{"formula": "GaN", "case": "Nᵢ-Nᵢ complex, charge +1, spin 1/2, about C1 symmetry, nucleus: Ga with 4 N at 1.93 to 1.95 Å, 2.85 Å from the atom with the most spin", "xc": "DD-PBE0 on HSE06 geometries", "remark": "the isotropic part lacks core polarization", "isotropic ⁶⁹Ga hyperfine coupling a [MHz]": 88.7, "axial ⁶⁹Ga hyperfine coupling b (A∥ = a + 2b) [MHz]": 6.78}
{"formula": "GaP", "case": "point defect Va_Ga, charge -1, spin 1, about C3v symmetry, nucleus: Ga with 4 P at 2.33 to 2.39 Å, 4.44 Å from the atom with the most spin, mean of 3 alike", "xc": "DD-PBE0 on HSE06 geometries", "remark": "rough, as it's sensitive to the k-mesh; the isotropic part lacks core polarization", "isotropic ⁶⁹Ga hyperfine coupling a [MHz]": 5.26, "axial ⁶⁹Ga hyperfine coupling b (A∥ = a + 2b) [MHz]": 1.11}
{"formula": "beta-Ga₂O₃", "sg": "No. 12", "case": "point defect Gaᵢ, charge +2, spin 1/2, about Cs symmetry, nucleus: Ga with 4 O at 1.82 to 2.13 Å and 1 Ga at 2.49 Å, part of the defect and with the most spin", "xc": "PBEsol on HSE06 geometries", "remark": "this charge is never the stable one; the isotropic part lacks core polarization", "isotropic ⁶⁹Ga hyperfine coupling a [MHz]": 1812, "axial ⁶⁹Ga hyperfine coupling b (A∥ = a + 2b) [MHz]": 50.5}
{"formula": "monoclinic ZnGaInO₄", "sg": "No. 10", "case": "N_O-Ga_Zn complex, Ga and Zn ordered in rows, charge +1, spin 1/2, on the O site with 2 Ga and 2 Zn at a mean 2.03 Å, about Cs symmetry, nucleus: Ga with 4 O at 1.87 to 2.17 Å and 1 N at 1.96 Å, 1.96 Å from the atom with the most spin, mean of 2 alike", "xc": "r2SCAN on HSE06 geometries", "remark": "the isotropic part lacks core polarization; in a test radical the isotropic part was over 25% off the all-electron value", "isotropic ⁶⁹Ga hyperfine coupling a [MHz]": -107, "axial ⁶⁹Ga hyperfine coupling b (A∥ = a + 2b) [MHz]": -1.85}